- Nb2W2STe7 (P3m1), neutral Li interstitial, 36-atom cell, from the pure elements: HSE06 hybrid DFT (remark: doubtful: it includes the strain energy of another functional's geometry) formation energy E_f -1.50 eV
- TiCo3Al2 (P4/mmm), (110) surface, 4.1 Å film: DFT (PBEsol) work function φ 4.63 eV